PET-MAD-S 1.6 (machine-learned potential) predicts that Hg2Zn3S3Te2 (space group R3m) has a VRH shear modulus G of 20.74 GPa, a Young's modulus (Voigt–Reuss–Hill average) of 55.12 GPa, a second-order elastic constant C<sub>11</sub> of 77.47 GPa, a second-order elastic constant C<sub>12</sub> of 39.53 GPa, a second-order elastic constant C<sub>13</sub> of 36.30 GPa and a second-order elastic constant C<sub>33</sub> of 107.1 GPa.